A Cl atom (bonded to P; one of 3 alike) of intact adsorbed PCl3 on 1 ML H(fcc)/Ru(0001) (at a coverage of 0.99/nm²) was studied in RPBE ΔSCF on r2SCAN+rVV10 geometries (remark: not checked against measurements), where its Cl 2p3/2 binding energy shift relative to Cl bonded to P in gas-phase PCl3 (work function of the adsorbate-free surface added) equals -2.14 eV.

Within harmonic transition-state theory on optB88-vdW//rev-vdW-DF2, the reaction Zn(C2H5)2* → Zn(C2H5)* + C2H5* on Ir(111) precovered with 4.8 C2H5 per nm² (1.03 nm² cell) (remark: the same calculation in rev-vdW-DF2 missed its lab check on clean surfaces' barriers; it may split as it lands; may be too fast, as any rise to the separated fragments isn't counted) is found to have a base-10 logarithm of the forward reaction rate constant in s⁻¹ at 200 °C of 11.4, a base-10 logarithm of the forward reaction rate constant in s⁻¹ at 300 °C of 11.6 and a base-10 logarithm of the forward reaction rate constant in s⁻¹ at 400 °C of 11.7.

ZrSSe(S-Zr-Se)/ZrS2 in AbC BcA stacking, ZrSSe on top and its atoms listed from the bottom (sites labeled bottom to top, uppercase for anions and lowercase for cations, strained to the same lattice parameter) was studied in HSE06-D3(BJ) on r2SCAN+rVV10 geometries (remark: not checked against measurements), where its Δφ (electrostatic potential in vacuum, above minus below) equals -47.9 mV.

the reaction HCO* → CH* + O* on Al/Co-terminated CoAl(110) precovered with 3.3 Al(CH3) per nm² (0.91 nm² cell) was studied in RPBE//rev-vdW-DF2 (remark: not checked against measurements; the program warned about an electronic state), where its ΔEr (each adsorbed species calculated separately) equals -0.82 eV.

Within PBEsol ΔSCF on r2SCAN+rVV10 geometries, an I atom (bonded to Si, and to Co of the surface) of intact adsorbed SiI4 on Si-terminated bare CoSi2(111) surface (outermost trilayer Si-Co-Si) (at a coverage of 0.91/nm²) (remark: its lab check passed, but had no case like this; at best metastable, as a reacted form is lower) is found to have an I 3d5/2 BE (vs. EF, one-point calibration to experiment) of 620.09 eV.

the reaction Co(tmeda)Cl2* → Co(tmeda)Cl* + Cl* on Co/Si-terminated CoSi(100) precovered with 3.8 I per nm² (1.56 nm² cell, tmeda: tetramethylethylenediamine) was studied in rev-vdW-DF2 (remark: this method missed its lab check on clean surfaces' barriers; the search may have missed a lower arrangement of the layer; any barrier to entering the layer is left out), where its apparent activation barrier, referenced to the gas-phase reactant equals -2.17 eV.

The etch step (*Ge)2(*GeCl)GeCl + HF(g) → (*Ge)2GeClF + *GeHCl (HF breaking the Ge-Ge dimer bond) on (100) germanium with a 2×1 dimer reconstruction and every dimer atom singly Cl-terminated (1.28 nm² supercell) was studied in RPBE//r2SCAN+rVV10 (remark: not checked against measurements), where its initial-state adsorption energy Ead (negative for binding) equals 0.23 eV.

Within r2SCAN+rVV10, a shorted capacitor of tetragonal (P4mm) PbZr0.5Ti0.5O3 (001) between Ni(001) electrodes (16 cation planes thick, ending in (Zr,Ti)O2 below and PbO above, ordered alloy, fcc Ni strained to fit the film, single domain, polarized away from the top interface) (remark: the same calculation in HSE06 missed its lab check; an interface reacted; carriers spilled into the film in r2SCAN+rVV10, so barriers and fields reflect a pinned band edge, not the interface) is found to have a φBn at the interface where P points from the electrode into the film of 1.05 eV, an electron injection barrier at the electrode to which the polarization points of -0.22 eV, a p-type SBH (polarization away from the interface) of 1.76 eV and a Φp (P pointing toward the interface) of 3.04 eV.

Within r2SCAN+rVV10, Pca2₁ Hf0.5Zr0.5O2 with 6.25% Y on cation sites and 3.12% H on anion sites (zero stress, single Hf15Zr15Y2O62H2 SQS, single domain, axis 1 ∥ long axis, axis 3 ∥ P (fluorite reference)) (remark: not checked against measurements) is found to have a piezoelectric charge coefficient (d33) of -2.4 pm/V, a piezoelectric charge coefficient (d31) of -2.0 pm/V, a piezoelectric charge coefficient (d32) of -2.5 pm/V, a piezoelectric charge coefficient (d15) of -2.1 pm/V, a piezoelectric charge coefficient (d24) of 7.2 pm/V and a thin-film piezoelectric coefficient d33,f along c, substrate-clamped of -3.83 pm/V.

Within RPBE at r2SCAN's lattice, Si on Al's site next to Si on Al's site in wurtzite AlN (P63mc) (charge 0, C1 but nearly Cs symmetry, local vibrational mode: the highest of 2, mainly a stretch of N-Si) (remark: may lie within the host's longitudinal optical band) is found to have a harm. freq. of 894 cm^-1.

the WSi2(110)/wz-ZnO(0001)/WSi2(110) stack in short circuit (8-cation-plane film, tetragonal WSi2 coherently strained to the film, abrupt interfaces, single domain) was studied in r2SCAN+rVV10 (remark: this method missed its lab check; the electrode is strained by up to 5.8%; carriers spilled into the film in r2SCAN+rVV10, so barriers and fields reflect a pinned band edge, not the interface; includes any change in the interface's bonding), where its Φn(P away from electrode) − Φn(P toward electrode) equals -1.17 eV and its effective electrode screening length (λ_eff) equals -0.057 angstrom.

A Hf–Hf defect pair (Hf_Si–Hf_Si) in alpha-quartz SiO2 (P3221, trigonal) (charge +1, spin 1/2, about C1 symmetry, nucleus: O with 2 Hf at 2.08 to 2.14 Å, with the most spin) was studied in HSE06, where its p contribution to the site's PAW-sphere spin magnetisation equals 0.688 electrons.

a Ge dangling bond with two Ge and one Si back-bond near the SiO2/Si0.25Ge0.75(001) interface, the Si0.25Ge0.75 relaxed (0.5 Å into the Si0.25Ge0.75 from interface 2, total charge 0, reaction: Ge-H + H2O → Ge-OH + H2) was studied in r2SCAN+rVV10 + transition-state theory with a kT/h prefactor (remark: one path at one site in one model; not checked against measurements), where its log10 of the forward rate constant (s⁻¹) from the ZPE-corrected barrier at 125 °C equals -11.2 and its log10 of the forward rate constant (s⁻¹) from the ZPE-corrected barrier at 400 °C equals -1.1.

A Se-on-O substitution (Se_O) in monoclinic ZrO2 (P21/c, monoclinic) (charge +1, spin 1/2, on the O site with 3 Zr at a mean 2.09 Å, about C1 symmetry, nucleus: O with 3 Zr at 2.09 to 2.18 Å, 3.04 Å from the atom with the most spin) was studied in r2SCAN on HSE06 geometries (remark: this charge is never the stable one), where its quadrupolar coupling constant χ of oxygen-17 equals 1.38 MHz and its N↑ − N↓ in the atom's Voronoi cell equals 0.028 electrons.

Within r2SCAN+rVV10 + transition-state theory with a kT/h prefactor, a silicon dangling bond back-bonded to three silicon atoms near the interface of SiO2 with Si(001) (model #3) (0.8 Å into the Si from interface 2, total charge 0, reaction: Si• + HCl → Si-Cl + H) (remark: one path at one site in one model; the released atom ends up bonded, not free; may include a change elsewhere in the stack; not checked against measurements) is found to have a log10(k_rev/s⁻¹) with zero-point energy correction at 125 °C of -0.1 and a log10(k_rev/s⁻¹) with zero-point energy correction at 400 °C of 5.5.

Within PBE0-D3(BJ)/SMD//B3LYP-D4, the Ga-O bond-breaking step in the aqueous HF etching of In, Ga, Zn or Sn oxide (e.g. IGZO or ITO, modeled by the Ga(OH)2(H2O)-OZn(OH)(H2O)2 cluster) (3 extra explicit H2O, [etchant] = 1 M, incoming ligand coordinates to the metal first) (remark: this method missed its lab check; the change with temperature is unreliable; the metal has fewer neighbors than in many solids, so may react far more easily than its film; the metal may hold too few waters; ωB97M-V's barriers on metals are below measured ones; forms with a further bridge, which can be much lower, were left out) is found to have a log10(k_Eyring/s⁻¹) per bond at 80 °C with 1 mol/L etchant of 7.0.